First-principles data

As measured, AlN (P63mc) has a formation enthalpy of -318.6 kJ/mol (hexagonal). SCAN gives w-AlN (remark: doubtful: it includes the strain energy of another functional's geometry) a formation energy of -1.7 eV/atom.
WC predicts that strontium copper oxide (Sr2Cu3O5) (#71) (remark: doubtful: it includes the strain energy of another functional's geometry) has a formation energy of -1.5 eV/atom.
LDA gives ordered Sc0.25In0.25Al0.5N (#156) (remark: doubtful: it includes the strain energy of another functional's geometry) a formation energy of -1.3 eV/atom.
r²SCAN gives In2Al2N3P (#8) a formation energy of -0.6 eV/atom.
GGA-PBE gives Ga2AlN2P (#8) a formation energy of -0.4 eV/atom.
GGA-PBEsol gives indium aluminum phosphide (In2AlP3) (#44) a formation energy of -0.3 eV/atom.
PET-OMAD-S (machine-learned potential) gives ordered Ge0.5Sn1.5SiN4 (#6) a formation energy of -0.3 eV/atom.
MACE-MPA-0 (machine-learned potential) predicts that cesium tin lead chloride (Cs4Sn3PbCl12) (#229) has a formation energy of -1.6 eV/atom.
r²SCAN gives AlBNP (#156) a formation energy of -0.9 eV/atom.
Experimentally, Au2P3 (C2/m) has a formation enthalpy of -97.5 kJ/mol (298 K, relative to white phosphorus). revPBE gives Au2P3 (C2/m) (remark: doubtful: it includes the strain energy of another functional's geometry) a formation energy of -0.1 eV/atom.
r²SCAN gives intermetallic BaGaSn4 (#156) a formation energy of -0.3 eV/atom.
LDA predicts that ordered TiSe1.5Te0.5 (#156) has a formation energy of -0.9 eV/atom.